Calculated properties

An aluminum dopant on a zirconium site in zirconium disilicide in Cmcm, no. 63 was studied in optB86b-vdW on r2SCAN geometries (remark: not checked against measurements), where its solution energy of Al relative to bulk Al and bulk Zr equals 3.83 eV.
Within optB88-vdW//rev-vdW-DF2, Mo((CH3)3CN)2(N(CH3)2)2 adsorbed on Si-terminated tetragonal MoSi2(112) precovered with 3.6 I per nm² (in-plane cell area 1.65 nm²) (remark: the same calculation in rev-vdW-DF2 missed its lab check on clean surfaces) is found to have a ΔE_ads (negative for stable adsorption) of -2.85 eV.
Within RPBE//rev-vdW-DF2, the reaction CHC(O)CHCC* → CHCCHCC* + O* on Al/Ru-terminated RuAl(110) is found to have a transition-state energy relative to the adsorbed reactant of 0.70 eV.
Within PBEsol on HSE06 geometries, the complex formed by a germanium dopant on an aluminum site and a zinc dopant on an aluminum site in 2H-aluminum nitride (q = +1, S = 1/2, approximately C1 symmetry) is found to have a total spin population on the Al atoms of 0.02 electrons, a total spin population on the Ge atoms of 0.00 electrons, a total spin population on the N atoms of 0.92 electrons and a total spin population on the Zn atoms of 0.06 electrons.
RhCl(CO)₂ on Rh(100) was studied in rev-vdW-DF2 (remark: this method missed its lab check on binding energies; some starts fell apart, so it may be short-lived), where its harmonic ΔG_ads at 200 °C, 10 Pa equals -2.66 eV, its harmonic ΔG_ads at 300 °C, 10 Pa equals -2.38 eV and its harmonic ΔG_ads at 400 °C, 10 Pa equals -2.11 eV.
Within DFT-HSE06, Cu on Zr's site in HfZrO4 in P-1 (an ordered alloy) (remark: a further charge may be stable; this method missed its lab check) is found to have a maximum stable charge state of 2 e.
The band of the symmetric C-H stretch of CH2 bonded to C and Zn (one mode per cell) at the reacting site before the step O-H* + O-ZnEt* → (O)2Zn* + C2H6 (earlier: ZnEt2 binds at O-H and loses Et as C2H6) on amorphous InGaZnO4 with 6.9 OH per nm² (1.2 nm² cell) was studied in rev-vdW-DF2 (remark: not checked against measurements; one small patch, and a learned potential made the glass), where its per-cell infrared absorption intensity for light polarized normal to the surface equals 6.8 km/mol.
Within DFT-HSE06, the complex formed by a fluorine dopant on an oxygen site and a zirconium dopant on a hafnium site in ferroelectric orthorhombic hafnium oxide (charge 0, spin 1/2, on the O site with 3 Hf at a mean 2.10 Å, about C1 symmetry, nucleus: Zr with 6 O at 2.10 to 2.38 Å and 1 F at 2.21 Å, part of the defect and with the most spin) (remark: hardly checked against measurements for such a metal; much of the isotropic part may be the PAW potential's error; the isotropic part is numerically unsure by about 3 MHz; the electron may be partly the host's own; the orbital term is left out, and may be large; the isotropic part lacks core polarization) is found to have a smallest-magnitude principal value of the ⁹¹Zr hyperfine tensor of 65.3 MHz, an A(⁹¹Zr) principal value (middle in magnitude) of 94.9 MHz and a largest-magnitude principal value of the ⁹¹Zr hyperfine tensor of 124 MHz.